When a B–O defect pair (B_{C}–O_{i}) in 4H-SiC (4H polytype, charge -1, on the C site with 4 Si at 1.89 Å, atom: O with 1 B at 1.43 Å and 2 Si at 1.58 to 2.09 Å, part of the defect) is calculated with HSE06 ΔSCF on r2SCAN geometries (remark: such values missed their lab check), the O 1s core-level binding energy shift relative to substitutional O on the C site in charge state +2 is -3.48 eV. When the reaction Hf(MeCp)2Me(OMe) → C14H19HfO* + H* (by C-H scission; Hf(MeCp)2Me(OMe) = methoxo(methyl)bis(methylcyclopentadienyl)hafnium) at a full inhibitor layer of butanal (bound by butanal → C4H7O* + ½ H2; 3.8 per nm²) on bare Ru(0001) (1.57 nm² cell) is calculated with r2SCAN+rVV10 (remark: the inhibitors move aside, over an unknown barrier), the atoms-in-molecules (AIM) charge of the reacting Ru atom at the transition state is 0.12 e, the atoms-in-molecules (AIM) charge of the reacting C atom at the transition state is -0.13 e and the atoms-in-molecules (AIM) charge of the reacting H atom at the transition state is -0.14 e. When the gas-phase reaction TeEt2 → TeHEt + C2H4 is calculated with ωB97M(2)//PBE0-D3(BJ) (remark: not checked against measurements), the reaction enthalpy change, ΔH_rxn (298 K) is 100.8 kJ/mol. We ran r2SCAN with HSE06 band edges on interstitial C in rutile MgF2 (space group P42/mnm) (with the pure elements as reservoirs) (remark: a lower state may be missing; not checked against measurements) and found that its formation energy with the Fermi level at midgap is 8.38 eV and its defect charge state q (E_F at midgap) is 0.00 e. When the gas-phase unimolecular decomposition of the SiFBr cation to SiF + Br⁺ is calculated with ωB97M-V//ωB97X-D3(BJ) (remark: not checked against measurements), the dissociation energy (T = 0 K) is 5.76 eV. When (CH3)3CN adsorbed on Si-terminated tetragonal MoSi2(112) (supercell area of 1.24 nm²) is calculated with rev-vdW-DF2, the electron work function at a surface coverage of 3.2 nm⁻² is 2.95 eV, the average QTAIM (Bader) charge per adsorbate at 3.2 nm⁻² is -1.46 e, the electron work function at a surface coverage of 4.0 nm⁻² is 3.36 eV and the average QTAIM (Bader) charge per adsorbate at 4.0 nm⁻² is -1.41 e. We ran DFT (r2SCAN) on extra H atom at an interstitial site near the amorphous Al2O3/amorphous InGaZn4O7 interface (within amorphous InGaZn4O7, 3.9 Å off interface 2, attached to 1 O in charge state q = +1, to 1 In and 1 Zn in charge state q = -1) (remark: one site in one model; a metastable level in HSE06; the glass itself may hold the carrier; its depth differs with its charge; the same calculation in HSE06 missed its lab check) and found that its E(0/-1) − E_V, with E_V of amorphous InGaZn4O7 is 0.49 eV. We ran r2SCAN with spin–orbit coupling + Boltzmann transport with a constant mean free path on tetragonal Ir5Mg2GeB2 (space group No. 127) (cell and coordinates from the r²SCAN meta-GGA) (remark: the same calculation in r2SCAN missed its lab check; so anisotropic that a polycrystal's value can lie far from the mean) and found that its apparent carrier concentration from the magnitude of the mean Hall coefficient at 295 K is 3.23 ×10²² cm⁻³ and its 295 K Hall mobility per nm of MFP is 0.656 cm2/V·s. When the reaction Cu(acac)2* + H* → Cu(acac)* + Hacac* on Al-terminated θ-CuAl2(001) (Hacac: acetylacetone (enol), acac: acetylacetonate) is calculated with harmonic transition-state theory on optB88-vdW//rev-vdW-DF2 (remark: the same calculation in rev-vdW-DF2 missed its lab check on barriers; a bond is so stretched that an adsorbate may be little more than its pieces; the barrier may be far too high, as the path may not begin at the reactant's lowest pose), the log10 of the forward rate constant in site⁻¹ s⁻¹ at 200 °C and unit coverages is -10.0, the log10 of the forward rate constant in site⁻¹ s⁻¹ at 300 °C and unit coverages is -5.9 and the log10 of the forward rate constant in site⁻¹ s⁻¹ at 400 °C and unit coverages is -3.0. We ran transition-state theory on ωB97M-V//r2SCAN+rVV10 on the reaction O-H* + HfCp2Me2 → O-Hf(C5H5)2Me* + CH4 (HfCp2Me2 = bis(cyclopentadienyl)dimethylhafnium) on amorphous Al2O3 with 7.2 OH per nm² (1.11 nm² cell, gas at 10 Pa) (remark: r2SCAN+rVV10 missed its lab check on sticking probabilities; includes a surface proton's move; one patch of a glass that a learned potential made; the slab has a lower form) and found that its Arrhenius activation energy E_a with the adsorbed state as initial state, T = 250 °C is 0.32 eV and its log10 of the surface reaction rate constant relative to the adsorbed state, k in s⁻¹, T = 250 °C is 10.0. We ran r2SCAN+rVV10 on the reaction O-H* + AlMe2(OiPr) → O-AlMe(OiPr)* + CH4 (AlMe2(OiPr) = isopropoxodimethylaluminium) at a full inhibitor layer of acetic acid (bound by AcOH + OH* → C2H3O2* + H2O; 3.4 per nm²) on amorphous SiO2 with 4.1 OH per nm² (1.45 nm² cell) (remark: an unconfirmed saddle; one patch of a glass that a learned potential made; the slab has a lower form) and found that its atoms-in-molecules (AIM) charge of the reacting O atom at the transition state is -1.53 e, its atoms-in-molecules (AIM) charge of the reacting H atom at the transition state is 0.44 e, its atoms-in-molecules (AIM) charge of the reacting Al atom at the transition state is 2.50 e and its atoms-in-molecules (AIM) charge of the reacting C atom at the transition state is -0.64 e. When an ordered monolayer of the phosphonic acid C4H11O3P (R-PO(OH)2 → RPO3H* + ½ H2, R = butyl) on adsorbate-free Mo(110) surface (surface density 4.09 molecules per nm², 2 in each cell) is calculated with rev-vdW-DF2 (remark: this kind of calculation missed its lab check), the monolayer height, measured from the uncoated surface's highest atom to the molecules' highest atom with H omitted is 7.1 angstrom. We ran LAK on r2SCAN geometries on C-substituted SiGe (F-43m, Si-site dopant fraction 6.25%, dopant concentration 1.5×10²¹ cm⁻³) (ordered alloy, neutral dopants in a periodic supercell, undoped r2SCAN lattice parameters, without SOC) (remark: not checked against measurements) and found that its free-carrier-to-dopant ratio n_free/N_dop (carriers in host bands) is 0.00. We ran DFT (r2SCAN) on the CsCl-type RhAl(110)–O–CsCl-type RhAl(110) junction with 3.2 O atoms per nm² (from bottom to top, no twist between close-packed directions) (remark: an idealized interface) and found that its mean Bader charge of the interlayer's O atoms is -1.65 e, its shortest O–Al interatomic distance is 1.87 angstrom and its shortest O–Rh interatomic distance is 2.06 angstrom. We ran ωB97X-D3(BJ) on gaseous RuCpEt (name: (cyclopentadienyl)(ethyl)ruthenium) and found that its shortest centre–ligand Ru–C bond distance is 2.048 angstrom, its longest center-to-ligand Ru–C distance is 2.220 angstrom and its C–Ru–Ct angle (Ct = cyclopentadienyl centroid) is 140 °. We ran r2SCAN+rVV10 on HCOOH adsorbate on a clean AlN(10-10) substrate (coverage 1.08 × 10¹⁴ cm⁻², molecular state) (remark: at best metastable, as a reacted form is lower in r2SCAN+rVV10) and found that its shortest bond from adsorbate O to surface Al is 1.76 angstrom, its shortest bond from adsorbate C to surface N is 1.50 angstrom, its smallest H-acceptor separation among adsorbate-donated O-H···N hydrogen bonds is 2.11 angstrom, its largest change in C-O bond length on adsorption is 0.205 angstrom, its largest change in O-H bond length on adsorption is 0.009 angstrom and its largest change in C-H bond length on adsorption is 0.000 angstrom.